Simulation summary

compound	space group	case	functional	remark	surface energy [J/m2]	measured
AuCu3Sn4	P-3m1, no. 164	(10-10) surface plane, film thickness 7.4 Å	MACE-MPA-0 (machine-learned potential)	-	0.57	-
Ba2P	R-3m	(10-11) surface, 7.8 Å film	PBEsol	-	0.39	-
CrB4	Immm	(110) surface, 4.9 Å film	PBEsol	doubtful	2.74	-
ordered Cd0.5Zn0.5S0.5Se0.5	P3m1, no. 156	(11-20) surface plane, film thickness 8.2 Å	PBE	-	0.27	-
TiNbRu2	Fm-3m, no. 225	(110) surface plane, film thickness 6.6 Å	SevenNet-l3i5 (machine-learned potential)	-	1.64	-
AgCd	Pm-3m	(110) surface, 9.4 Å film	LDA	doubtful: it includes the strain energy of another functional's geometry	1.04	-
Sc4AlInN6	C2/m, no. 12	(010) surface plane, film thickness 4.7 Å	LDA	doubtful: it includes the strain energy of another functional's geometry	3.28	-
W3GeSi5	Imm2	(010) surface, 19.5 Å film	PBEsol	doubtful: it includes the strain energy of another functional's geometry	3.03	-
PdPtSi2	Pmn21, no. 31	(100) surface plane, film thickness 7.2 Å	MACE-MPA-0 (machine-learned potential)	-	1.43	-
LaAu	Cmcm	(010) surface, 22.7 Å film	PET-OMat-S (machine-learned potential)	-	0.55	-
Cd2ZnTe3	P3m1, no. 156	(11-20) surface plane, film thickness 9.1 Å	PET-MAD-S 1.6+D3(BJ) (machine-learned potential)	-	0.39	-
ordered Zr0.5Ti0.5O2	I-4m2, no. 119	(100) surface plane, film thickness 7.8 Å	MACE-MPA-0 (machine-learned potential)	-	0.54	-
ordered Nb0.5Ta0.5C	P4/mmm, no. 123	(110) surface plane, film thickness 6.7 Å	MACE-MPA-0 (machine-learned potential)	-	1.81	-
ordered Mg0.5Zn0.5O	P3m1, no. 156	(11-20) surface plane, film thickness 9.9 Å	LDA	doubtful: it includes the strain energy of another functional's geometry	1.48	-
MgAl2N2	R-3m, no. 166	(11-20) surface plane, film thickness 7.6 Å	PBE	-	1.80	-
ordered AlP0.5Sb0.5	R3m, no. 160	(11-20) surface plane, film thickness 10.3 Å	PBEsol	-	0.62	-
Mo3TlSe3	P63/m, no. 176	(0001) surface plane, film thickness 11.2 Å	MACE-MPA-0 (machine-learned potential)	-	0.70	-
fluorite-type PtAl2	Fm-3m	(110) surface, 8.4 Å film	rSCAN	doubtful: it includes the strain energy of another functional's geometry	1.39	-
Ta5Nb	P2/m, no. 10	(100) surface plane, film thickness 8.5 Å	PBEsol	-	2.94	-
InAlP2	P-4m2	(100) surface, 10.0 Å film	r2SCAN	-	0.86	-
strontium disilicide (SrSi2)	P4132, no. 213	(001) surface plane, film thickness 8.2 Å	r2SCAN+D3(BJ)	-	1.10	-
rocksalt lithium bromide	-	(001) surface plane, film thickness 10.8 Å	PBEsol	-	0.14	-
CdZn2SSe2	P3m1, no. 156	(11-20) surface plane, film thickness 8.1 Å	PBEsol	-	0.40	-
yttrium oxide (Y2O3)	R-3c, no. 167	(0001) surface plane, film thickness 10.1 Å	SevenNet-l3i5 (machine-learned potential)	-	1.30	Y2O3 (cubic, Ia-3): mean surface energy 1.66 J/m² (surface enthalpy)